Calculated properties

At the r2SCAN-D4//ωB97X-D3(BJ) level, the initial complex of WH(CH₃)₅ with AlH₃ on the gas-phase ligand-exchange pathway to WH₂(CH₃)₄ + AlH₂(CH₃) (total electron spin 0) (remark: not checked against measurements) shows an enthalpy at 298 K relative to the separated reactants of -132.2 kJ/mol. At the rev-vdW-DF2 level, COOH adsorbed on Rh(211) precovered with 1.7 acac per nm² (1.78 nm² cell, acac: acetylacetonate) shows a net Bader charge on the adsorbate of -0.24 e, a work function change on adsorption of 0.14 eV and a highest harmonic wavenumber of the adsorbate of 3042 cm-1. According to r2SCAN with half a core hole, an O atom (of a hydroxyl; neighbours Ga at 1.89 Å (which has 4 O), Zn at 2.02 Å (4 O), Zn at 2.20 Å (5 O); H at 1.007 Å; 1.01 Å from the defect) at interstitial H (charge +1; as a hydroxyl; nearest metals Ga at 2.4 Å, Zn at 2.5 Å, Zn at 2.5 Å, Ga at 2.6 Å and Ga at 2.8 Å) in a-GaZnO (Ga:Zn = 5:1) (1 eV broadening, energies calibrated against the measured ZnO peak) (remark: not checked against measurements; a learned potential made the glass) has a peak cross-section of the O K-edge absorption (1st of 3 peaks) of 0.76 Mb, a peak cross-section of the O K-edge absorption (2nd of 3 peaks) of 1.23 Mb and a peak cross-section of the O K-edge absorption (3rd of 3 peaks) of 1.66 Mb. At the ωB97X-D3(BJ) level, the reactant complex of the gas-phase ligand exchange Ta((CH3)3CN)(N(CH3)2)3 + Al(CH3)2Cl → Ta((CH3)3CN)(N(CH3)2)2Cl + Al(N(CH3)2)(CH3)2 (total electron spin 0) shows an entropy at 298 K and 1 bar relative to the separated reactants of -211.5 J/(mol K), a N-Al distance (additional bond between the two reactants) of 1.91 Å, a N-Al Mayer bond order (additional bond between the two reactants) of 0.72 and a total Hirshfeld charge on the first reactant's atoms of 0.22 e. According to r2SCAN-D4/SMD//B3LYP-D4, Si–O bond cleavage in SiF₃-OGa(OH)₂(H₂O) (gallium silicate cluster model) by HF in aqueous solution (3 added explicit waters, c(etchant) = 1 mol/L, along the associative path) (remark: this method missed its lab check; in ωB97M-V/SMD it lies below a neighboring minimum, so is no barrier from that side; includes the metal's uptake of water; the metal may hold too few waters; forms with a further bridge, which can be much lower, were left out) has a Gibbs energy of the fourth transition state relative to the separated reactants (H transfer, 25 °C) of -41.0 kJ/mol. At the HSE06 level, F on O's site next to interstitial F in InGaZnO4 (P2/m) (with its cations ordered, on the O site with 2 Ga + 2 Zn neighbours at a mean 1.99 Å, net spin 2 μB at charge +2 and 1 μB at charge +1, in a metastable form at charge +1) shows a transition level above valence band (+2/+1) of 0.14 eV and a transition level below conduction band (+2/+1) of 2.88 eV. At the r2SCAN on HSE06 geometries level, a complex of a fluorine dopant on an oxygen site and a scandium dopant on a hafnium site in HfO₂ (Pca2₁) (charge +1, spin 1/2, on the O site with 3 Hf at a mean 2.10 Å, about C1 symmetry, nucleus: O with 4 Hf at 2.14 to 2.24 Å, 2.69 Å from the atom with the most spin) (remark: a lower, rearranged state exists; the electron may be partly the host's own; in a test radical the isotropic part was over 25% off the all-electron value) shows an isotropic ¹⁷O hyperfine coupling a of -2.87 MHz and an axial ¹⁷O hyperfine coupling b (A∥ = a + 2b) of -4.44 MHz. According to r2SCAN on r2SCAN+rVV10 geometries, an F atom (in ClF, which has no bond to the surface; bonded to Cl) of reacted ClF3 (split into ClF2 (on Ti) and F (on Ti)) on NH-terminated TiN(111) (1 ML of NH on the sites of the next N layer) (areal coverage of 1.08 per square nanometer) (remark: an idealized termination; other products may be lower) has a Bader charge of F (ground state) of -0.47 e. At the DD-PBE0 on HSE06 geometries level, a complex of an iron dopant on a gallium site and an indium dopant on a gallium site in GaN (charge 0, spin 5/2, about Cs symmetry, nucleus: N with 2 Ga at 1.93 Å, 1 Fe at 1.95 Å and 1 In at 2.10 Å, 1.95 Å from the atom with the most spin) shows an isotropic ¹⁴N hyperfine coupling a of 5.71 MHz, an axial ¹⁴N hyperfine coupling b (A∥ = a + 2b) of 0.91 MHz, a quadrupole coupling eQVzz/h of ¹⁴N of -0.65 MHz and a net spin on the atom (in its Voronoi cell) of 0.186 electrons. According to RPBE ΔSCF on r2SCAN+rVV10 geometries, a C atom (bonded to 2 H, C and P) of intact adsorbed BuPO3H2 on bare Cu(111) (coverage 0.67 per nm²) (remark: its lab check passed, but had no case like this) has a core-level C 1s binding energy (from the Fermi level, calibrated to one measured line) of 285.15 eV. According to ωB97X-D3(BJ), the gas-phase ligand exchange RuH2(O)F2 + SiH4 → RuH3(O)F + SiH3F (remark: a species has a lower, rearranged form) has a reaction entropy at 298 K and 1 bar of 13.8 J/(mol K) and a zero-point contribution to the reaction enthalpy of 3.6 kJ/mol. According to r2SCAN+rVV10 on rev-vdW-DF2 geometries, an ordered monolayer of the aminosilane C16H37NSi (O-H* + R-SiMe2(NMe2) → O-SiMe2R* + HNMe2, R = dodecyl) on fully OH-capped 4H-SiC(0001) surface, one OH per topmost Si (coverage 2.44 molecules nm⁻², 1 per surface cell) (remark: this kind of calculation missed its lab check; on the hexagonally stacked one of this polytype's two terraces; such changes were mostly too negative; the uncoated slab has two close forms, which differ in work function) has a change in work function on coating (the step in the vacuum level, with no band bending) of -0.16 eV. At the binary-encounter-Bethe (BEB) theory on G0W0 levels//ωB97X-D3(BJ) level, gaseous [AlF3]2 (name: aluminium trifluoride dimer) (remark: not checked against measurements) shows a total electron-impact ionization cross section at 500 eV of 6.41 Å² and a total electron-impact ionization cross section at 1000 eV of 4.09 Å². At the TASK level, V_Ga close to the coherent Al₀.₅Ga₀.₅N/GaN(0001) heterointerface, Al₀.₅Ga₀.₅N strained to GaN (GaN side of interface 2, the N-face (0001̄) of GaN facing Al₀.₅Ga₀.₅N, 1.6 Å in, 4 N neighbours) (remark: one site in one model; shallow levels aren't counted; the defect moves or rebonds away from this site) shows a stable charge with the Fermi level at the VBM of GaN of 3 e and a stable charge with the Fermi level at the CBM of GaN of -3 e. At the r²SCAN level, an In atom (with a share of the trapped electrons; neighbours O at 2.17, 2.18, 2.19 and 2.20 Å; nearest metal Ga at 2.63 Å; 1.56 Å from the defect) at an O vacancy (charge 0; the missing O was bonded to 1 In, 2 Ga and 1 Zn; nearest metals In at 1.6 Å, Ga at 1.7 Å, Ga at 2.3 Å, Zn at 2.8 Å and Ga at 3.4 Å) in non-crystalline In–Ga–Zn oxide with [In]:[Ga]:[Zn] = 2:3:1 (remark: such values missed their lab check, which had only other elements; a learned potential made the glass; the sign means little, as η is near 1) shows a quadrupole coupling C_Q of ¹¹⁵In of 205 MHz and a field-gradient asymmetry η of 0.97. According to r2SCAN+rVV10 with HSE06 band edges, titanium in an interstitial position in 1T-HfS₂ (remark: a lower state may be missing; the guest may have taken a host atom's site; a further charge may be stable) has a highest stable charge of 4 e. At the r²SCAN level, wurtzite GaN with Mg on 8.33% of the cation sites and Hf on 8.33% of the cation sites ((0001) film at -2% biaxial strain, one quasi-random Ga40Mg4Hf4N48 cell, lowest unconstrained path found for polarization reversal in 48 formula units) (remark: not checked against measurements) shows a switching barrier of 107.0 meV per formula unit. According to TASK on r2SCAN geometries, InAs:Sn (F-43m, N_Sn = 5.6×10²⁰ cm⁻³, 3.12% of As sites) (ordered neutral dopants, r2SCAN+rVV10 lattice parameters of the pristine host, spin-orbit coupling neglected) (remark: not checked against measurements) has a number of free holes per dopant of 1. At the r2SCAN+rVV10 level, the reaction Ge-Ge + HCl → Ge-Cl + H-Ge of one molecule with one Ge-Ge bond in amorphous GeSe (at one 2.47 Å bond picked as typical, with the attacked Ge bonded to 2 Se and 2 Ge, and the leaving Ge to 2 Se and 2 Ge at angles of 91°, 102° and 151° to the bond) (remark: this method missed its lab check on reaction energies; a learned potential made the glass) shows a free energy of reaction (each gas at 1 bar, 25 °C) of 1.79 eV, a free energy of reaction (each gas at 1 bar, 400 °C) of 2.33 eV and a free energy of reaction (each gas at 1 bar, 900 °C) of 3.02 eV. At the rev-vdW-DF2 level, the band of the antisymmetric Si-F stretch of F bonded to Si (the higher in wavenumber of 2 such; one mode per cell) at the reacting site before the step F* + SiF3* → SiF4 (earlier: SiF4 dissociates at its bond to F) on bare Ir(111) (1.0 nm² cell) shows a mean length of the stretching bonds of 1.600 Å. According to r2SCAN+rVV10, the reaction Si-C + CH3OH → Si-OCH3 + H-C of one molecule with one Si-C bond in amorphous SiOCN with 11% H (modelled as Si40O40N18C10H14) (at one 1.84 Å bond picked as typical, with the attacked Si bonded to 1 O and 3 C, and the leaving C to 2 H and 2 Si at angles of 105°, 109° and 114° to the bond) (remark: this method missed its lab check on reaction energies; the glass is a bond-switching model) has a free energy of reaction (each gas at 1 bar, 25 °C) of 1.28 eV, a free energy of reaction (each gas at 1 bar, 400 °C) of 2.01 eV and a free energy of reaction (each gas at 1 bar, 900 °C) of 2.94 eV. At the optB86b-vdW on r2SCAN geometries level, Liᵢ migration in ZrB₂ (P6/mmm) (remark: not checked against measurements; may not be converged with the cell's size) shows a solution energy at the highest saddle (against bulk Li) of 6.68 eV. At the rev-vdW-DF2 level, an ordered monolayer of the carboxylic acid C8H8O2 (R-COOH → RCOO* + H*, R = benzyl, H* on a surface anion) on clean rutile TiO₂ (110) surface (coverage 3.49 molecules nm⁻², 2 per surface cell) (remark: not checked against measurements; sensitive to the slab's thickness) shows a reaction energy per molecule (from the uncoated surface and the gas, negative if favourable) of -2.01 eV and a reaction energy per area (from the uncoated surface and the gas, negative if favourable) of -7.0 eV/nm². At the r²SCAN level, an In atom (bonded to 5 O; 3.35 Å from the defect) at interstitial H (charge -1; as H on metal; nearest metals Ga at 1.6 Å, In at 2.3 Å, Zn at 2.7 Å, In at 2.8 Å and In at 3.3 Å) in non-crystalline In–Ga–Zn oxide with [In]:[Ga]:[Zn] = 3:2:1 (remark: not checked against measurements; a learned potential made the glass; usually not the lowest form at this charge; without the cell's charged background, about 0.2 eV higher per unit of positive charge; with the core hole its sign may differ) shows an initial-state In 1s binding-energy shift (relative to its element's mean in the defect-free film) of 0.14 eV and an initial-state In 1s binding-energy shift (relative to the same atom without the defect) of 0.02 eV. At the ωB97M-V//r2SCAN+rVV10 level, the reaction YCl3(NH3)* + 3 H* (on O) → Y vacancy holding 3 H + YCl3(NH3)(g) at a top Y atom (originally bonded to 5 O) on bare bixbyite Y2O3(111) (1.94 nm² cell) (remark: not checked against measurements; a state may be metastable) shows a desorption energy of the etch product of 7.02 eV. According to r2SCAN ΔSCF, a complex of a lanthanum dopant on a zirconium site and a missing oxygen atom in ZrSiO₄ (I4₁/amd) (charge +1, atom: Si with 4 O at 1.60 to 1.75 Å, 2.5 Å from the defect) (remark: such values missed their lab check; the frozen core may make Si's shifts 10 to 20% too large) has a core-level Si 2p binding-energy shift (relative to the perfect crystal) of 0.71 eV, an initial-state part of the Si 2p shift (relative to the perfect crystal) of 0.71 eV and a final-state (screening) part of the Si 2p shift (relative to the perfect crystal) of 0.00 eV. According to LAK on r2SCAN geometries, a Ga atom (with a share of the trapped electrons; neighbours O at 1.89, 1.93 and 1.98 Å; nearest metal In at 2.60 Å; 2.78 Å from the defect) at interstitial H (charge -1; as a hydroxyl; nearest metals Zn at 2.3 Å, Zn at 2.4 Å, Zn at 2.6 Å, Ga at 2.8 Å and Ga at 3.5 Å) in amorphous In-Ga-Zn oxide (In:Ga:Zn = 1:2:1) (remark: such values missed their lab check; a learned potential made the glass; metals trap two of the electrons, and in HSE06 such forms are almost never as stable as charge +1; includes a lasting rearrangement of the glass) has a quadrupole coupling C_Q of ⁷¹Ga of 22.3 MHz and a field-gradient asymmetry η of 0.77. According to r²SCAN, an added Zn atom in TaN (P6̄2m) (on a N site, having kicked out the N atom) has a Bader charge of Zn of -0.60 e, a magnetic moment of Zn of 0 μB, a relaxation volume of 17.4 Å³, a shortest Zn-N distance of 1.96 Å and a shortest Zn-Ta distance of 2.32 Å. According to rev-vdW-DF2, the reaction CH3CH2I* → CH2CH2I* + H* on Ru(0001) precovered with 1.9 (MeCp) per nm² (1.59 nm² cell) (remark: this method missed its lab check on clean surfaces' barriers; the saddle is mainly another motion than the bond's breaking; further bonds break past the saddle; the top lies below the separated reactants or products) has an activation barrier from the adsorbed reactant of 0.06 eV. According to r²SCAN, amorphous NbN with one Nb atom replaced by Sn (site average) (remark: not checked against measurements; a learned potential made the glass; sites were chosen for an easy hop of the host's atom) has a barrier to hop into a neighbouring Nb vacancy of 0.80 eV. At the harmonic transition-state theory on rev-vdW-DF2 level, the reaction Co(acac)2* → Co(CH3C(O)CHC(CH2)O)(acac)* + H* on Si-terminated CoSi2(111) precovered with 8.1 H per nm² (1.49 nm² cell, acac: acetylacetonate) (remark: this method missed its lab check on clean surfaces' barriers; the layer has a lower arrangement that the search missed; may be too fast, as any rise to the separated fragments isn't counted) shows a log10 of the forward rate constant in s⁻¹ (200 °C) of 8.4, a log10 of the forward rate constant in s⁻¹ (300 °C) of 9.4, a log10 of the forward rate constant in s⁻¹ (400 °C) of 10.2 and a log10 of the reaction probability per collision from the gas (300 °C, if the layer doesn't block it) of 0.0. According to r²SCAN, an O atom (bonded to 3 In; 3.35 Å from the defect) at an O vacancy with one H 4.1 Å away (charge -1; as H on metal; the missing O was bonded to 3 In and 1 Ga; the metals nearest to the vacant site are In at 1.6 Å, In at 1.7 Å, In at 2.5 Å, In at 3.3 Å and In at 3.4 Å) in non-crystalline In–Ga–Zn oxide with [In]:[Ga]:[Zn] = 4:1:1 (remark: not checked against measurements; a learned potential made the glass; it may ionize in a larger cell; metals trap two of the electrons, and in HSE06 such forms are almost never as stable as charge +1; without the cell's charged background, about 0.2 eV higher per unit of positive charge; with the core hole its sign may differ) has an initial-state O 1s binding-energy shift (relative to its element's mean in the defect-free film) of -0.35 eV and an initial-state O 1s binding-energy shift (relative to the same atom without the defect) of -0.06 eV.